Cu on C's site in Ta2C (space group P-3m1) was studied in r2SCAN, where its Bader charge of Cu equals -1.27 e, its magnetic moment of Cu equals 0.0 μB, its relaxation volume equals 9.8 Å³ and its shortest Cu-Ta distance equals 2.36 Å.
A surface Cu atom (bonded to H and 9 Cu, and to Si of the adsorbate; level with the adsorbate-free surface's top heavy atom; one of 3 alike) beside intact adsorbed Si3H8 on adsorbate-free Cu(111) (adsorbate coverage of 1.14 per nm²) was studied in r²SCAN on r²SCAN+rVV10 geometries (remark: partly dissociated, with a bond stretched by over 18%), where its Bader charge of Cu (ground state) equals 0.01 e, its Bader charge of Cu (with the core hole, counting its charge) equals 0.52 e and its range of the initial-state Cu 2p3/2 shifts over the like atoms (highest less lowest) equals 0.21 eV.
Within r2SCAN, Cu incorporated on the N sublattice in diniobium nitride (space group P-31m, #162) (lowest-energy inequivalent site) is found to have a Bader charge of Cu of -1.38 e, a magnetic moment of Cu of 0.0 μB, a relaxation volume of 13.1 Å³ and a shortest Cu-Nb distance of 2.38 Å.
Vacancy-mediated migration of Cu in hafnium carbide (space group Fm-3m, #225) (substitutional on the Hf site, paired with V_Hf) was studied in r2SCAN, where its Bader charge of Cu (at the transition state) equals 0.41 e, its magnetic moment of Cu (at the transition state) equals 0.0 μB, its relaxation volume (at the transition state) equals 3.9 Å³ and its shortest Cu-C distance (at the transition state) equals 1.94 Å.
one Cu atom on free-standing monolayer graphene with a single C vacancy at 4% biaxial stretching (at its final position after adsorption) was studied in r²SCAN+rVV10, where its Bader charge of Cu equals 0.67 e, its Hirshfeld moment of Cu equals 0.83 μB, its net spin moment equals 3 μB and its shortest Cu-C distance equals 1.85 Å.
Within r2SCAN, interstitial Cu in amorphous SiOCN containing 11% H (q = +1 e, averaged over the simulation cells) (remark: the glass is a bond-switching model) is found to have a Bader charge of Cu (at the transition state of migration) of 0.72 e, a net spin moment (at the transition state of migration) of 0 μB, a distance from Cu to its nearest atom (at the transition state of migration) of 1.94 Å and a strain energy of the glass (at the transition state of migration) of 0.66 eV.
Cu_Ta substitutional defect in amorphous Ta₃₉Al₁₄N₄₇ (mean value over the sites sampled) was studied in r2SCAN (remark: a learned potential made the glass), where its Bader charge of Cu equals 0.05 e, its Bader volume of Cu equals 14.3 Å³, its magnetic moment of Cu equals 0.0 μB and its distance from Cu to its nearest atom equals 2.00 Å.
Cu_i in amorphous Ru₅₀Ti₅₀ (atom relaxed after insertion at the largest voids, unweighted mean over sites) was studied in r2SCAN (remark: a learned potential made the glass), where its Bader charge of Cu (at the easiest hop's saddle) equals -0.69 e, its Bader volume of Cu (at the easiest hop's saddle) equals 15.0 Å³, its magnetic moment of Cu (at the easiest hop's saddle) equals 0.0 μB and its distance from Cu to its nearest atom (at the easiest hop's saddle) equals 2.35 Å.